First-principles data

Within DFT-r2SCAN, FeCo2AlC in P4/mmm is found to have a states at the Fermi level of 0.32 per eV per atom. SrMnBi2 in I4/mmm was studied in r2SCAN+rVV10, where its states at the Fermi level equals 0.19 per eV per atom. Within DFT-r2SCAN, Ru2Rh6Pt in C2/m is found to have a states at the Fermi level of 1.07 per eV per atom. Within DFT-r2SCAN, CrFeIr6 in P4/mmm is found to have a states at the Fermi level of 0.79 per eV per atom.